DFT results

According to PET-OMat-S (machine-learned potential), NiRhNb(100) [Amm2] (13.5 Å slab) has a surface energy of 2.28 J/m2.

At the HSEsol+SOC level, RhLaSi2(100) [P21/m] (8.8 Å slab) (remark: doubtful: it includes the strain energy of another functional's geometry) shows a surface energy of 1.45 J/m2.